Calculated properties

wurtzite gallium nitride [P6_3mc, hexagonal], silver incorporated on the gallium sublattice (Ag_Ga), charge 0, spin 1, about Cs symmetry, nucleus: Ga with 4 N at 1.94 to 1.95 Å, 1.94 Å from the atom with the most spin, mean of 2 alike, the higher in axial coupling's size of 2 such by DD-PBE0 on HSE06 geometries (remark: the isotropic part lacks core polarization) -> isotropic ⁶⁹Ga hyperfine coupling a -27.8 MHz, axial ⁶⁹Ga hyperfine coupling b (A∥ = a + 2b) 1.02 MHz
beta-gallium(III) oxide [C2/m, monoclinic], titanium incorporated on the gallium sublattice complexed with calcium incorporated on the gallium sublattice (Ti_Ga–Ca_Ga), charge +1, spin 1/2, on the Ga site with 6 O at a mean 2.00 Å and the Ga site with 6 O at a mean 2.00 Å, about C1 symmetry, nucleus: Ga with 6 O at 1.93 to 2.07 Å, 2.07 Å from the atom with the most spin by DD-PBE0 on HSE06 geometries (remark: the isotropic part lacks core polarization) -> isotropic ⁶⁹Ga hyperfine coupling a -43.2 MHz, axial ⁶⁹Ga hyperfine coupling b (A∥ = a + 2b) -0.55 MHz